First-principles data

According to r²SCAN, Al2Cu3Ti5 (P3m1, trigonal) has an enthalpy of formation of 0.0 eV/atom.
At the MS1 level, Zr3MgP (Pm-3m, cubic) shows a calculated VBM–CBM gap of 0.0 eV.
At the LDA level, RhMnCl6 (C2, monoclinic) (spins parallel) shows a cell volume per atom of 20 Å³/atom.
At the r2SCAN+SOC level, Ta8Ru3Mg (P4/mmm) shows a cell volume per atom of 17 Å³/atom.
According to r²SCAN, PtPdFe2Te8 (C2/m, monoclinic) (+2% biaxial strain in the (001) plane) (remark: doubtful: the cells may be in different spin or electronic states, so their differences needn't come from the stated change) has a cell volume per atom of 26 Å³/atom.
According to MS1, Ti2WSiC4 (P3m1, trigonal) (remark: doubtful: it includes the strain energy of another functional's geometry) has an enthalpy of formation of 0.1 eV/atom.
According to r²SCAN, CoFe2La6Ba3 (P-31m, trigonal) has a cell volume per atom of 36 Å³/atom.
At the SevenNet-0 (machine-learned potential) level, Ni3Co5Nb4 (Pm, monoclinic) shows an enthalpy of formation of -0.2 eV/atom.
According to PBEsol, LiNi8 (I4/mmm, tetragonal) has an enthalpy of formation of 0.0 eV/atom.
At the rSCAN level, Ni2PtCo (P4/mmm, tetragonal) shows a cell volume per atom of 12 Å³/atom.
At the PBEsol level, Ga2CuFe (P4/mmm, tetragonal) (+1.2% uniaxial strain along [001]) shows a local orbital moment on the most magnetic species of 0.074 μB, an elastic strain energy of 0.194 meV per atom and a tension-positive uniaxial stress of 0.740 GPa.
At the HSE06+D3 level, YSeCl (Pmmn, orthorhombic) shows a calculated VBM–CBM gap of 3.3 eV.
At the LDA level, RuW4Nb2Ta (R-3m, rhombohedral) shows a calculated VBM–CBM gap of 0.0 eV.
According to EAM (force field), Ag5Co6Ta (Cmmm, orthorhombic) (remark: doubtful: it relaxed to a cell whose proportions differ from the given one's by over 8%) has a shear modulus (VRH average) of 50.26 GPa, a polycrystalline Young's modulus (Hill) of 135.7 GPa, a polycrystalline Poisson's ratio ν (Hill average) of 0.350, a polycrystalline P-wave velocity of 4.583 km s⁻¹, a transverse sound velocity vt of the polycrystalline aggregate of 2.199 km s⁻¹ and a Debye temperature from elastic constants of 303.3 K.
According to r²SCAN, AlAu6Pd (I4/mmm, tetragonal) has an enthalpy of formation of -0.2 eV/atom.
According to optPBE-vdW, NaLaTl2I6 (R3) (remark: without LO-TO splitting) has a top zone-centre optical mode of 129 1/cm.
According to HSE06, Cd2Pb2SSe3 (P3m1, trigonal) has a cell volume per atom of 33 Å³/atom.
At the r²SCAN level, Pt9Pd2Mn (P4/mmm, tetragonal) shows a K0 of 242 GPa.
At the PET-MAD-S 1.6 (machine-learned potential) level, GaIn5As4Sb2 (Pmm2, orthorhombic) (remark: without LO-TO splitting) shows a top zone-centre optical mode of 239 1/cm.
At the r²SCAN level, Ga2NiRh3 (P-3m1, trigonal) (-3% uniaxial strain along [1-100], other dimensions held) shows a density of states within about 0.2 eV of the Fermi energy of 0.490 states/eV per atom, a spin polarization P close to the Fermi level of -56.56 %, a highest spin moment of any atom of 0.962 μB, an elastic strain energy of 14.92 meV per atom and a tension-positive uniaxial stress of -11.68 GPa.
According to BEEF-vdW, In3AgSb3 (I4mm, tetragonal) (at 1.5 GPa) has a density of states within about 0.2 eV of the Fermi energy of 0.492 states/eV per atom.
At the r2SCAN+D3(BJ) level, C10H10F6BrN2P (C2/m, monoclinic) (remark: doubtful) shows an electron band mass of 2.93 m_e.
According to r²SCAN, NaCN (Cc, monoclinic) (at 0.5 GPa) has a calculated VBM–CBM gap of 5.5 eV.
According to MEAM (force field), CoFe3 (Immm, orthorhombic) has a K0 of 196 GPa.